First-principles data

According to one-shot HSE06 on r2SCAN+rVV10 orbitals and geometries, a freestanding (-111)-oriented monoclinic Hf0.5Zr0.5O2 (P21/c) thin film with a thickness of 6 cation layers (Hf and Zr in alternate planes, with 2 H2O taken up on each face, doped with 2 N for O and 1 O vacancy per 44 Å² cell, dopants in the outermost cation layer at the face with the higher vacuum level before doping) (remark: not checked against measurements) has a N solution energy E_sol (NH3 as source, H2O as by-product) of 1.085 eV per N.
According to LDA on r2SCAN+rVV10 geometries, a free-standing (0001) film of 7 cation layers cut from α (corundum, R-3c) Al2O3 (indexed on a 4.8 × 4.8 × 13.0 Å cell, 2×2 cell, bare, doped with 2 N for O and 1 O vacancy per 78 Å² cell, dopants in the second cation layer) (remark: not checked against measurements; includes a move of the O vacancy to the surface) has a N solution energy E_sol (NH3 as source, H2O as by-product) of 3.666 eV per N and a vacuum-level step change ΔΔE_vac (doped minus undoped, dopant side minus opposite side) of 0.86 eV.
According to r2SCAN on r2SCAN+rVV10 geometries, a free-standing (001) film of 6 cation layers cut from monoclinic (P21/c) ZrO2 (2×1 cell, bare, doped with 2 N for O and 1 O vacancy per 54 Å² cell, dopants in the middle layers) (remark: not checked against measurements; the doped film is only metastable) has a N solution energy E_sol (NH3 as source, H2O as by-product) of 3.185 eV per N and an absolute change in vacuum-level offset upon doping of 0.15 eV.
According to one-shot HSE06 on r2SCAN+rVV10 orbitals and geometries, a free-standing (101) slab of tetragonal (P42/nmc) HfO2 with 6 cation layers (indexed on a 3.6 × 3.6 × 5.2 Å cell, with 2 H2O taken up on each face, doped with 2 N for O and 1 O vacancy per 45 Å² cell, dopants in the middle layers) (remark: not checked against measurements) has a N solution energy E_sol (NH3 as source, H2O as by-product) of 2.315 eV per N.